First-principles data

* hexagonal close-packed Mg, +1.5% biaxial strain in the (0001) plane, other dimensions held: PBE+D3 bulk resistivity × MFP, basal plane 9.801 10⁻¹⁶ Ω m², ρλ along the c-axis 9.118 10⁻¹⁶ Ω m², strain energy 2.780 meV/atom, mean in-plane normal stress in the tension-positive convention 1.273 GPa
* hexagonal NbB2: PBE bulk resistivity × MFP, basal plane 6.161 10⁻¹⁶ Ω m², ρλ along the c-axis 5.827 10⁻¹⁶ Ω m²
* Zr2VCN2 (P-3m1, no. 164): PBEsol (remark: doubtful) bulk resistivity × MFP, basal plane 12.27 10⁻¹⁶ Ω m², ρλ along the c-axis 18.20 10⁻¹⁶ Ω m², Poisson's ratio (Voigt–Reuss–Hill average) 0.237, polycrystalline longitudinal elastic wave velocity vl 8.510 km s⁻¹, S-wave velocity of the polycrystalline material 4.997 km s⁻¹, Debye temperature from elastic wave velocities 742.6 K
* α-Zr (P63/mmc, no. 194), at 2 GPa: PBEsol bulk resistivity × MFP, basal plane 14.07 10⁻¹⁶ Ω m², ρλ along the c-axis 9.164 10⁻¹⁶ Ω m²